[DFT (r2SCAN)] Ba2Cu2CS [P-6m2]: DOS within ~0.2 eV of EF = 0.189 states/eV per atom